r2SCAN+rVV10 with HSE06 band edges gives 1L MoSe2 on a Sn (101) electrode (remark: this method failed a lab check: a barrier's change between two contacts, against spectra) an n-type Schottky barrier of 0.774 eV and a p-type Schottky barrier of 1.031 eV. r2SCAN with HSE06 band edges gives the PtSn/Ge (100) contact (remark: this method failed its lab check) an n-type Schottky barrier of 0.68 eV and a p-type Schottky barrier of -0.03 eV. r2SCAN with HSE06 band edges predicts that AuGa2 on Si(111) (remark: this method failed its lab check) has an n-type Schottky barrier of 0.66 eV and a p-type Schottky barrier of 0.46 eV. r2SCAN+rVV10 with HSE06 band edges gives NdSe2 (100) (P21/c) contacted by MgPd (100) (Pm-3m) (remark: this method failed a lab check: a barrier's change between two metals on one substrate; 4f levels left out) an n-type Schottky barrier of -0.24 eV and a p-type Schottky barrier of 0.68 eV. r2SCAN+rVV10 with HSE06 band edges predicts that MoO3 (100) (Pnma) contacted by Ru5Si3 (110) (Pbam) (remark: this method failed a lab check: a barrier's change between two metals on one substrate) has an n-type Schottky barrier of 0.27 eV and a p-type Schottky barrier of 2.93 eV. r2SCAN+rVV10 with HSE06 band edges predicts that 1L WS2 on a HfSiS electrode (remark: this method failed a lab check: a barrier's change between two contacts, against spectra) has an n-type Schottky barrier of 1.014 eV and a p-type Schottky barrier of 1.052 eV. r2SCAN with HSE06 band edges gives IrTe2 on Ge(110) (remark: this method failed its lab check) an n-type Schottky barrier of 0.71 eV and a p-type Schottky barrier of -0.06 eV. r2SCAN+rVV10 with HSE06 band edges gives 1L GaS on a Pt (111) electrode (remark: this method failed a lab check: a barrier's change between two contacts, against spectra) an n-type Schottky barrier of 1.104 eV and a p-type Schottky barrier of 2.171 eV. r2SCAN with HSE06 band edges predicts that the ZrCr2/6H-SiC (0001) contact (remark: this method failed its lab check) has an n-type Schottky barrier of 0.64 eV and a p-type Schottky barrier of 2.27 eV. r2SCAN with HSE06 band edges predicts that the C49-TiSi2/InGaAs2 (110) contact (remark: this method failed a lab check: a barrier's change between two contacts on one III–V crystal; this method failed a lab check: a barrier's change between two nitrides or other such compounds on Si or Ge) has an n-type Schottky barrier of 0.16 eV and a p-type Schottky barrier of 0.36 eV. r2SCAN+rVV10 with HSE06 band edges predicts that Au (111)/fluorite-structured PbF2 (110) has an n-type Schottky barrier of 3.24 eV. r2SCAN with HSE06 band edges gives the Rh2Sn/ZnO (0001) contact (remark: this method failed its lab check) an n-type Schottky barrier of -0.37 eV and a p-type Schottky barrier of 2.87 eV. r2SCAN with HSE06 band edges gives the PtBi2/AlN (0001) contact (remark: this method failed its lab check) an n-type Schottky barrier of 2.80 eV and a p-type Schottky barrier of 2.80 eV. r2SCAN+rVV10 with HSE06 band edges predicts that P63/mmc Ti2AlN(0001) on I4/mmm Ba4As2O(101) (remark: this method failed a lab check: a barrier's change between two metals on one substrate) has an n-type Schottky barrier of -0.18 eV and a p-type Schottky barrier of 1.32 eV. r2SCAN with HSE06 band edges gives the Mg/ZnSe (110) contact (remark: this method failed a lab check: a barrier's change between two contacts on one III–V crystal; this method failed a lab check: a barrier's change between two nitrides or other such compounds on Si or Ge) an n-type Schottky barrier of 0.47 eV and a p-type Schottky barrier of 1.82 eV. Experiment gives Mg on ZnSe a Schottky barrier for electrons of 0.49 eV (300 K, n-type, highest reported value). r2SCAN with HSE06 band edges gives the Ti5Ge3/InP (100) contact (remark: this method failed a lab check: a barrier's change between two contacts on one III–V crystal; this method failed a lab check: a barrier's change between two nitrides or other such compounds on Si or Ge) an n-type Schottky barrier of 0.31 eV and a p-type Schottky barrier of 1.02 eV.